r2SCAN meta-GGA run on tetragonal Ca₂PtZn₃Ga₄ [P4̄m2], neutral gallium antisite on the calcium site (GaCa), supercell of 30 atoms finished: DOS near EF (about ±0.4 eV) = 0.394 states/eV per atom